Co₃NCl₂I (space group Pm) by r²SCAN -> density of states within about 0.2 eV of the Fermi energy 0.183 states/eV per atom, electron spin polarization in an energy window around E_F 66.01 %, largest atomic spin magnetic moment 1.670 μ_B